Simulation summary

When V₅CrPd₂ in P-4m2 is calculated with DFT-PBEsol, the ΔH_mix relative to V₃Pd (Pm-3n) and Cr₃Pd (Pm-3n) is -2.617 meV atom⁻¹, the isotropic Poisson ratio (VRH) is 0.313, the polycrystalline longitudinal sound velocity is 6.241 km s⁻¹, the transverse elastic wave velocity in the polycrystal is 3.256 km s⁻¹ and the Debye temperature (elastic) is 458.5 K.
We ran RPA@r²SCAN on VCr₅Pd₂ in P-4m2 (remark: doubtful: it includes the strain energy of another functional's geometry) and found that its ΔH_mix relative to V₃Pd (Pm-3n) and Cr₃Pd (Pm-3n) is -4.565 meV atom⁻¹.